formula & system & functional & remark & free-surface segregation energy, ΔE_seg^FS, relative to substitutional solute in bulk Ru, for the lowest-energy site on either fracture surface (negative = segregation favored) [eV] \\
\hline
P in hcp Ru at the symmetric tilt grain boundary with boundary plane (11-24) and rotation axis [1-100] & one solute atom per 0.65 nm² & r2SCAN meta-GGA & not checked against measurements; the host has moments that may be an artifact & -3.42 \\